With RPBE, we obtain for the Si-doped (10-11)[1-210] symmetric tilt grain boundary in hcp Ru (boundary loaded with 1.52 solute atoms per nm²) (remark: the same calculation in r2SCAN missed its lab check) an E<sub>seg</sub> at the most stable site (reference: most stable site in bulk Ru, negative = bound) of -0.78 eV.